Computed values

Task: estimate the r2SCAN result for hexagonal BaAu5 [P6/mmm, no. 191].
Answer: density 13.37 g/cm³, mean distance to the nearest neighbour 2.896 Å, lattice constant a 4.679 Å, lattice constant c 7.351 Å and mean distance from Au to its 7 nearest neighbours 2.918 Å
Experiment gives it a = 5.69, c = 4.54 Å (CaZn5 type).

Task: estimate the PBEsol result for monoclinic Cd6Se3Te2S [Cm, no. 8].
Answer: density 5.627 g/cm³, mean distance to the nearest neighbour 2.621 Å, lattice constant a 7.566 Å, lattice constant b 13.12 Å, lattice constant c 7.558 Å and β of the conventional cell 109.4 °

Q: What does PBE give for orthorhombic Re2MoO9 [Cmmm, no. 65]?
A: The density is 5.621 g/cm³, the mean distance to the nearest neighbour is 1.896 Å, the lattice constant a is 7.397 Å, the lattice constant b is 12.88 Å, the lattice constant c is 3.798 Å and the mean distance from Re to its 6 nearest neighbours is 1.898 Å.

Q: What does PBEsol give for orthorhombic TaB2 [Cmmm, no. 65]?
A: The density is 12.39 g/cm³, the mean distance to the nearest neighbour is 1.994 Å and the mean distance from Ta to its 12 nearest neighbours is 2.425 Å.
Experimentally, TaB2 (P6/mmm) has a density of 12.58 g/cm³.

Q: What does PBEsol give for HfTiGe2O8 [P-1]?
A: The density is 6.667 g/cm³, the mean distance to the nearest neighbour is 1.913 Å, the lattice constant a is 4.557 Å, the lattice constant b is 5.417 Å, the lattice constant c is 5.452 Å and the mean distance from Ti to its 6 nearest neighbours is 1.967 Å.

Task: estimate the PBE result for TiZrO4 [P4/nbm].
Answer: density 5.250 g/cm³, mean distance to the nearest neighbour 1.932 Å, lattice constant a 5.116 Å, lattice constant c 4.908 Å and mean distance from Ti to its 4 nearest neighbours 1.877 Å
In experiments on TiZrO4 (orthorhombic, Pbcn), the density is 5.15 g/cm³ (theoretical density from unit cell).

Q: What does PBE+D3(BJ) give for triclinic ordered SiSe1.5S0.5 [P1, no. 1]?
A: The density is 3.412 g/cm³, the mean distance to the nearest neighbour is 2.222 Å, the lattice constant a is 5.708 Å, the lattice constant b is 5.752 Å, the lattice constant c is 6.283 Å and the mean distance from Se to its 2 nearest neighbours is 2.291 Å.

Q: What does r2SCAN give for Sn2Si5Ge [P3m1]?
A: The density is 3.921 g/cm³, the mean distance to the nearest neighbour is 2.450 Å, the lattice constant a is 4.057 Å, the lattice constant c is 13.38 Å, the mean distance from Ge to its 4 nearest neighbours is 2.448 Å and the mean distance from Si to its 4 nearest neighbours is 2.482 Å.

Task: estimate the PBE result for orthorhombic ordered Sn0.5Si0.25Ge0.25O2 [Imm2, no. 44].
Answer: density 5.987 g/cm³, mean distance to the nearest neighbour 1.876 Å, mean distance from Ge to its 6 nearest neighbours 1.951 Å and mean distance from Si to its 6 nearest neighbours 1.859 Å

Task: estimate the PBE result for rhombohedral ordered Mg0.5Zn0.5Si0.5Ge0.5O3 [R3, no. 146].
Answer: density 4.877 g/cm³, mean distance to the nearest neighbour 1.870 Å, lattice constant a 4.924 Å, lattice constant c 13.93 Å, mean distance from Ge to its 6 nearest neighbours 1.922 Å and mean distance from Si to its 6 nearest neighbours 1.829 Å

Task: estimate the PBEsol result for Zn2TeSe [Cm].
Answer: density 5.597 g/cm³, mean distance to the nearest neighbour 2.487 Å, lattice constant a 13.71 Å, lattice constant b 4.144 Å, lattice constant c 7.160 Å and β of the conventional cell 100.2 °

Task: estimate the PBEsol result for In4B4N4AsP3 [P3m1].
Answer: density 5.396 g/cm³, mean distance to the nearest neighbour 1.819 Å, lattice constant a 6.726 Å, lattice constant c 5.706 Å, mean distance from P to its 3 nearest neighbours 2.052 Å and mean distance from As to its 3 nearest neighbours 2.145 Å

Task: estimate the PBEsol result for orthorhombic LaPd2Pt3 [Cmmm, no. 65].
Answer: density 14.28 g/cm³, mean distance to the nearest neighbour 2.742 Å, lattice constant a 5.374 Å, lattice constant b 9.274 Å, lattice constant c 4.372 Å and mean distance from Pd to its 6 nearest neighbours 2.683 Å

Q: What does LDA give for monoclinic ordered Zr0.25Hf0.5Ti0.25O2 [Pm, no. 6]?
A: The density is 4.494 g/cm³, the mean distance to the nearest neighbour is 1.918 Å, the lattice constant a is 6.297 Å, the lattice constant b is 3.905 Å, the lattice constant c is 9.378 Å and the β of the conventional cell is 90.01 °.

Task: estimate the PBEsol result for trigonal Hf3Zr3CN5 [P31m, no. 157].
Answer: density 10.52 g/cm³, mean distance to the nearest neighbour 2.262 Å, lattice constant a 5.467 Å, lattice constant c 5.436 Å, mean distance from N to its 6 nearest neighbours 2.275 Å and mean distance from C to its 6 nearest neighbours 2.267 Å

Task: estimate the PBE result for Cd3Mg3S4Se2 [P3m1].
Answer: density 3.734 g/cm³, mean distance to the nearest neighbour 2.531 Å, lattice constant a 4.191 Å, lattice constant c 20.36 Å and mean distance from Mg to its 4 nearest neighbours 2.544 Å

Q: What does PBE give for triclinic Li4SnO4 [P-1, no. 2]?
A: The density is 3.394 g/cm³, the mean distance to the nearest neighbour is 1.975 Å and the mean distance from Sn to its 4 nearest neighbours is 2.016 Å.

Task: estimate the PBE result for trigonal Zn6SeS2Te3 [P31m, no. 157].
Answer: density 5.024 g/cm³, mean distance to the nearest neighbour 2.461 Å, lattice constant a 7.177 Å, lattice constant c 6.804 Å, mean distance from Se to its 4 nearest neighbours 2.549 Å and mean distance from S to its 4 nearest neighbours 2.428 Å

Q: What does PBE give for monoclinic ordered In0.375Ga0.625P0.75As0.125Sb0.125 [Cm, no. 8]?
A: The density is 4.592 g/cm³, the mean distance to the nearest neighbour is 2.457 Å, the lattice constant a is 26.89 Å, the lattice constant b is 4.093 Å, the lattice constant c is 7.100 Å and the β of the conventional cell is 95.52 °.

Task: estimate the PBE result for triclinic In6PNAs2Sb2 [P1, no. 1].
Answer: density 5.519 g/cm³, mean distance to the nearest neighbour 2.481 Å, lattice constant a 7.437 Å, lattice constant b 7.446 Å, lattice constant c 7.477 Å and mean distance from P to its 4 nearest neighbours 2.610 Å

Task: estimate the PBEsol result for SnSi3O8 [P2].
Answer: density 5.254 g/cm³, mean distance to the nearest neighbour 1.785 Å, lattice constant a 4.271 Å, lattice constant b 5.213 Å, lattice constant c 4.701 Å and β of the conventional cell 92.12 °

Task: estimate the PBEsol result for triclinic Ta4Nb2CN2 [P1, no. 1].
Answer: density 13.20 g/cm³, mean distance to the nearest neighbour 2.151 Å, lattice constant a 4.911 Å, lattice constant b 5.298 Å, lattice constant c 5.300 Å and mean distance from N to its 6 nearest neighbours 2.152 Å

Task: estimate the PBEsol result for orthorhombic Cd5ZnP2BiAs [Amm2, no. 38].
Answer: density 6.566 g/cm³, mean distance to the nearest neighbour 2.523 Å, lattice constant a 6.751 Å, lattice constant b 8.607 Å, lattice constant c 8.473 Å and mean distance from As to its 6 nearest neighbours 2.767 Å

Q: What does PBEsol give for monoclinic ordered Ge0.5Sn2.5N4 [Pm, no. 6]?
A: The density is 5.907 g/cm³, the mean distance to the nearest neighbour is 1.979 Å, the lattice constant a is 8.564 Å, the lattice constant b is 3.371 Å, the lattice constant c is 8.682 Å and the β of the conventional cell is 119.2 °.